DFT results

We ran PBEsol on β-Si$_3$N$_4$ (0001) (5.9 Å film) and found that its electron affinity is 3.96 eV. Experimentally, Si3N4 (amorphous) has an electron affinity of 2.1 eV. When the (100) surface of Bi2NbVO8 (space group I-4m2) (7.4 Å film) is calculated with PBEsol, the electron affinity is 4.24 eV. We ran vdW-DF-cx on cubic NaI (110) (space group Fm$\bar{3}$m) (4.5 Å film) and found that its electron affinity is 2.53 eV. As measured, NaI (Fm-3m) has an electron affinity of 1.5 eV. When tetragonal SiO$_2$ (100) (space group I4$_1$/amd) (5.3 Å film) is calculated with r2SCAN+rVV10, the electron affinity is 2.31 eV. Experiment gives SiO2 (amorphous) an electron affinity of 0.9 eV (300 K, approximate). When a two-dimensional (2D) nanosheet of monoclinic Ge$_2$BiSb$_3$Te$_8$ (space group Cm) (2 layers) is calculated with r2SCAN+rVV10 (remark: doubtful), the electron affinity is 4.16 eV. We ran PBE on a two-dimensional (2D) nanosheet of Zn$_2$PI (remark: doubtful) and found that its electron affinity is 3.33 eV. When wurtzite InN (10$\bar{1}$0) (12.4 Å film) is calculated with PBE, the electron affinity is 4.90 eV. Measurements on InN (P63mc) find an electron affinity of 5.7 eV. We ran PBE0@PBE on the (11-20) surface of NaYS2 (space group R-3m) (4.0 Å film) and found that its electron affinity is 1.85 eV.